Computed values

Task: estimate the r2SCAN result for orthorhombic Pt2CuAl [Pmmm].
Answer: Debye temperature Θ_D from the average sound velocity 330.0 K

Q: What does PET-OMat-S (machine-learned potential) give for MgSc5Ni6 [Immm]?
A: The Debye temperature Θ_D from the average sound velocity is 368.5 K.

Q: What does PBEsol give for orthorhombic Sc7Co2Se2 [Imm2]?
A: The Debye temperature Θ_D from the average sound velocity is 375.1 K.

Q: What does PBEsol give for tetragonal Ti2TaMn [P4/mmm]?
A: The Debye temperature Θ_D from the average sound velocity is 285.2 K.

Task: estimate the PBEsol result for V5Si [Cmmm].
Answer: Debye temperature Θ_D from the average sound velocity 458.5 K

Task: estimate the r2SCAN result for tetragonal SrCa3Cu2Sb2 [P-4m2].
Answer: Debye temperature Θ_D from the average sound velocity 260.1 K

Q: What does PBEsol give for HgP2 [P43212]?
A: The Debye temperature Θ_D from the average sound velocity is 264.6 K.

Q: What does PBEsol give for monoclinic Ba2SrB2O6 [C2/m]?
A: The Debye temperature Θ_D from the average sound velocity is 353.4 K.